DFT results

Compound	Case	Theory	Remark	Result
Co/Si-terminated CoSi(100) with one Co atom 4.3 Å below the surface replaced by B	boron relaxes away from the ideal site	RPBE on rescaled rev-vdW-DF2 geometries	the same calculation in rev-vdW-DF2 missed its lab check on pure metals; the clean slab may be magnetic	substitution energy of B for Co (B referenced to gas-phase BH3 minus 3/2 H2, Co to ferromagnetic bulk Co) 2.44 eV
individual K atom on a free-standing 1H-WSe2 membrane with a hole of one W atom and the six Se atoms bonded to it	-	HSE06+rVV10 on r2SCAN+rVV10 geometries	the same calculation in r2SCAN+rVV10 missed its lab check; the empty opening is metastable	binding energy at the global-minimum site with respect to the free atom, positive if bound 3.47 eV; energy of the transition state for crossing the sheet, with the free atom as zero -2.72 eV; energy at the most stable site relative to an adatom on the pristine sheet -2.33 eV; energy change from an adatom on the pristine sheet to the transition state for crossing the sheet -1.57 eV
dual cation-doped m-HfO2 (P21/c) with La on 3.12% and Gd on 3.12% of cation sites and charge-compensating vacancies on 1.56% of O sites	no applied stress, one SQS realization with cell contents Hf30LaGdO63	LDA	-	⟨ε^S⟩, static relative permittivity 17.9; smallest principal component of the clamped static dielectric tensor 14.9; median principal value of the static relative permittivity tensor, constant strain 18.7; largest principal low-frequency dielectric constant, clamped (fixed strain) 20.0
bare TiN(100)	benzoic acid adsorbed, 1.16 nm² cell	optB88-vdW//r2SCAN+rVV10	not checked against measurements	molecular ΔE_ads (negative for binding) -1.65 eV